Simulation summary

Within the Bethe-Salpeter equation (on r²SCAN's bands), Na3AuS2 in R-3c (gap: HSE06) is found to have a S1 exciton binding energy (BSE) of 0.857 eV, an energy of the first bright exciton relative to the lowest singlet exciton of 215 meV, an E(first non-dark singlet) − E(S1) of 215 meV, a first bright exciton's total oscillator strength of 0.13 per nm³, an oscillator strength of the first bright exciton along its strongest polarization direction of 0.2 per nm³ and a singlet–triplet exchange splitting of the lowest exciton of 322.2 meV. rhombohedral AlTlO2 in No. 155 was studied in the Bethe-Salpeter equation (on r²SCAN's bands), where its S1 exciton binding energy (BSE) equals 0.348 eV, its energy of the first bright exciton relative to the lowest singlet exciton equals 71 meV, its first bright exciton's total oscillator strength equals 2.82 per nm³, its oscillator strength of the first bright exciton along its strongest polarization direction equals 4.2 per nm³ and its singlet–triplet exchange splitting of the lowest exciton equals 153.6 meV. monoclinic ordered Sr0.2Ca0.8O in No. 12 was studied in the Bethe-Salpeter equation (on r²SCAN's bands), where its S1 exciton binding energy (BSE) equals 0.579 eV, its energy of the first bright exciton relative to the lowest singlet exciton equals 0.000 meV, its E(first non-dark singlet) − E(S1) equals 0.000 meV, its first bright exciton's total oscillator strength equals 2.14 per nm³, its oscillator strength of the first bright exciton along its strongest polarization direction equals 3.2 per nm³ and its singlet–triplet exchange splitting of the lowest exciton equals 56.4 meV.